{"compound": "monoclinic HfZrO₄ (HZO)", "space_group": "P2₁, No. 4", "system": "self-trapped electron", "method": "r2SCAN", "trapping energy [eV]": 0.38, "level below conduction band [eV]": 1.13, "distortion energy [eV]": 0.75, "hopping barrier [eV]": 0.06}
{"compound": "orthorhombic CsAs₂Se₃", "space_group": "Pnma, No. 62", "system": "self-trapped electron", "method": "r2SCAN+rVV10", "remark": "no self-trapped carrier was found", "trapping energy [eV]": 0.00}
{"compound": "SrGeO3", "space_group": "P-1", "system": "self-trapped hole", "method": "r2SCAN", "trapping energy [eV]": 0.95, "level above valence band [eV]": 2.22, "distortion energy [eV]": 1.27}
{"compound": "V2O5", "space_group": "Cmcm", "system": "self-trapped electron", "method": "r2SCAN+rVV10", "trapping energy [eV]": 0.21, "level below conduction band [eV]": 0.68, "distortion energy [eV]": 0.47}
{"compound": "hexagonal La₃MgAlS₇", "space_group": "P6₃, No. 173", "system": "self-trapped electron", "method": "r2SCAN", "remark": "no self-trapped carrier was found", "trapping energy [eV]": 0.00}
{"compound": "cubic Ba₂AlNbO₆ (barium aluminum niobate)", "space_group": "Fm3̄m, No. 225", "system": "self-trapped electron", "method": "r2SCAN", "trapping energy [eV]": 0.45, "level below conduction band [eV]": 1.33, "distortion energy [eV]": 0.88}
{"compound": "MgCd2ZnTe4", "space_group": "I-4", "system": "self-trapped hole", "method": "r2SCAN+rVV10", "remark": "no self-trapped carrier was found", "trapping energy [eV]": 0.00}
{"compound": "In2O3", "space_group": "Pbcn", "system": "self-trapped hole", "method": "r2SCAN", "trapping energy [eV]": 0.41, "level above valence band [eV]": 1.40, "distortion energy [eV]": 0.99}
{"compound": "triclinic Li₄WO₅", "space_group": "P1̄, No. 2", "system": "self-trapped hole", "method": "r2SCAN", "trapping energy [eV]": 0.96, "level above valence band [eV]": 2.56, "distortion energy [eV]": 1.60, "hopping barrier [eV]": 0.50}
{"compound": "triclinic HfTi₃O₈", "space_group": "P1̄, No. 2", "system": "self-trapped electron", "method": "r2SCAN", "trapping energy [eV]": 0.32, "level below conduction band [eV]": 0.87, "distortion energy [eV]": 0.55}
{"compound": "BaZr2F10", "space_group": "C2/c", "system": "self-trapped hole", "method": "r2SCAN", "trapping energy [eV]": 2.28, "level above valence band [eV]": 5.18, "distortion energy [eV]": 2.90}
{"compound": "rhombohedral K₂Sn(NH₂)₆", "space_group": "R3̄, No. 148", "system": "self-trapped hole", "method": "r2SCAN", "trapping energy [eV]": 0.64, "level above valence band [eV]": 1.71, "distortion energy [eV]": 1.07, "hopping barrier [eV]": 0.24}
{"compound": "rhombohedral Ba₃W₂O₉", "space_group": "R3̄c, No. 167", "system": "self-trapped electron", "method": "r2SCAN", "trapping energy [eV]": 0.74, "level below conduction band [eV]": 1.97, "distortion energy [eV]": 1.23}
{"compound": "TbErAg2Se4", "space_group": "Cmm2", "system": "self-trapped electron", "method": "r2SCAN", "remark": "no self-trapped carrier was found", "trapping energy [eV]": 0.00}
{"compound": "orthorhombic barium digermanide", "system": "self-trapped electron", "method": "r2SCAN", "remark": "no self-trapped carrier was found", "trapping energy [eV]": 0.00}
{"compound": "orthorhombic Mg₂GeSiN₄", "space_group": "Pmn2₁, No. 31", "system": "self-trapped electron", "method": "r2SCAN", "remark": "no self-trapped carrier was found", "trapping energy [eV]": 0.00}
{"compound": "orthorhombic BaYCuTe₂Se", "space_group": "Cmcm, No. 63", "system": "self-trapped hole", "method": "r2SCAN+rVV10", "remark": "no self-trapped carrier was found", "trapping energy [eV]": 0.00}
{"compound": "rhombohedral BiSiTe₃", "space_group": "R3̄, No. 148", "system": "self-trapped electron", "method": "r2SCAN+rVV10", "remark": "no self-trapped carrier was found", "trapping energy [eV]": 0.00}
{"compound": "AgHg2GaS4", "space_group": "I-42m", "system": "self-trapped electron", "method": "r2SCAN", "remark": "no self-trapped carrier was found", "trapping energy [eV]": 0.00}
{"compound": "monoclinic NaY(PO₄)F", "space_group": "C2/m, No. 12", "system": "self-trapped hole", "method": "r2SCAN", "trapping energy [eV]": 1.09, "level above valence band [eV]": 2.67, "distortion energy [eV]": 1.58}
{"compound": "monoclinic Ag₂Ga₂SeS₃", "space_group": "C2, No. 5", "system": "self-trapped electron", "method": "r2SCAN", "remark": "no self-trapped carrier was found", "trapping energy [eV]": 0.00}
{"compound": "CdZnGe2P4", "space_group": "I-4", "system": "self-trapped electron", "method": "r2SCAN", "remark": "no self-trapped carrier was found", "trapping energy [eV]": 0.00}
{"compound": "3R-MoS2", "space_group": "R3m", "system": "self-trapped electron", "method": "r2SCAN+rVV10", "remark": "no self-trapped carrier was found", "trapping energy [eV]": 0.00}
{"compound": "orthorhombic KF·2H₂O", "space_group": "Pmc2₁, No. 26", "system": "self-trapped electron", "method": "r2SCAN+rVV10", "remark": "no self-trapped carrier was found", "trapping energy [eV]": 0.00}